| Formula | Space group | Case | Theory | Result |
|---|---|---|---|---|
| SrCo2PAs | I4mm, tetragonal | (100)-oriented surface, 7.6 Å thin film | PBEsol | surface formation energy 1.23 J/m² |
| LiFeCl4 | I-4, tetragonal | (100)-oriented surface, 8.4 Å thin film | PBEsol | max. atomic spin moment m_s 3.673 μB |